Calculated properties

When HfCl4 adsorbed on a full inhibitor layer of butyl(dimethylamino)dimethylsilane (bound by SiMe2(nBu)(NMe2) + H* → SiC6H15* + C2H7N; 2.5 per nm²), less one molecule per cell, on amorphous HfO2 with 6.7 OH per nm² (1.19 nm² cell) is calculated with ωB97M-V//r2SCAN+rVV10 (remark: not checked against measurements; includes a rearrangement of the surface; one patch of a glass that a learned potential made), the molecular adsorption energy (negative if bound) is -1.80 eV.